At the MACE-MPA-0 (machine-learned potential) level, trigonal ZrHfAsP (P-3m1) shows a bulk modulus of 132 GPa.

At the GGA-PBEsol level, orthorhombic Al2CuPSe2 (F222) (remark: doubtful: it relaxed to a cell whose proportions differ from the given one's by over 8%) shows a bulk modulus of 78 GPa.

At the GGA-PBEsol level, TiTaW4 (Cmmm) shows a bulk modulus of 257 GPa.

At the MACE-MPA-0 (machine-learned potential) level, AgCd2GaSe4 (I-42m) shows a bulk modulus of 42 GPa.

At the GGA-PBEsol level, V4InAlC2 (P-6m2) shows a bulk modulus of 177 GPa.

At the GGA-PBEsol level, monoclinic ordered Nb2Se1.5S1.5 (Pm) shows a bulk modulus of 92 GPa.

At the MEAM (force field) level, monoclinic Ni3Fe2Mn (C2/m) shows a bulk modulus of 176 GPa.

According to PET-OMat-S (machine-learned potential), triclinic Ag3NiCo3Ru (P1) has a bulk modulus of 139 GPa.

According to PET-OMAD-S (machine-learned potential), tetragonal LaMg4Ba3 (P4/mmm) has a bulk modulus of 20 GPa.

According to GGA-PBEsol, tetragonal HgCd2PbSe4 (I-42m) has a bulk modulus of 46 GPa.

At the GGA-PBEsol level, monoclinic Bi3PtNi (P2_1/m) shows a bulk modulus of 78 GPa.

According to r²SCAN, Mg3PdAl3SnGe (P-6) has a bulk modulus of 75 GPa.

At the MACE-MPA-0 (machine-learned potential) level, tetragonal Mn3SiC (I4/mcm) shows a bulk modulus of 178 GPa.

According to PET-MAD-S 1.6 (machine-learned potential), orthorhombic K3H2F (Immm) has a bulk modulus of 20 GPa.

According to GGA-PBEsol, trigonal Bi2SrBa2 (P-3m1) has a bulk modulus of 27 GPa.

At the PET-OMat-S (machine-learned potential) level, monoclinic Ni3Pt5CoFe (Cm) shows a bulk modulus of 175 GPa.

At the GGA-PBEsol level, LN-type SnZnO3 shows a bulk modulus of 183 GPa.

At the SevenNet-l3i5 (machine-learned potential) level, Co2PdNi2 (R3m) shows a bulk modulus of 191 GPa.

At the MACE-MPA-0+D3(BJ) (machine-learned potential) level, monoclinic Sn3MgO4 (C2/m) shows a bulk modulus of 40 GPa.

At the SevenNet-0 (machine-learned potential) level, Ga3AlAs3Sb (R3m) shows a bulk modulus of 55 GPa.

According to PET-OMat-S (machine-learned potential), hexagonal AlAu2Zr (P6_3/mmc) has a bulk modulus of 133 GPa.

According to PET-OMat-S (machine-learned potential), tetragonal NiFeCaSi2 (I-4m2) has a bulk modulus of 109 GPa.

At the GGA-PBEsol level, cubic SnIrMn (F-43m) shows a bulk modulus of 135 GPa.

At the GGA-PBEsol level, YHfNi (P4/nmm) shows a bulk modulus of 93 GPa.

At the SevenNet-l3i5 (machine-learned potential) level, monoclinic Cd2BaCs2O4 (C2/m) shows a bulk modulus of 35 GPa.

According to PET-OMat-S (machine-learned potential), Ba4SbS2 (Cmcm) has a bulk modulus of 29 GPa.

According to PET-OMat-S (machine-learned potential), tetragonal Ni2SrSi2N (I4/mmm) has a bulk modulus of 123 GPa.

According to PET-OMAD-S (machine-learned potential), tetragonal Cu4YAs2 (P4_2/mnm) has a bulk modulus of 112 GPa.

At the PET-OMat-S (machine-learned potential) level, triclinic K2Sb2STe2Se (P1) shows a bulk modulus of 11 GPa.

According to r²SCAN, trigonal GaIn2As2Sb (P-3m1) has a bulk modulus of 66 GPa.

According to MEAM (force field), rhombohedral Pd3Co5 (R3m) has a bulk modulus of 225 GPa.

At the HSE06 level, MnFeZnAl (Pmmm) shows a bulk modulus of 97 GPa.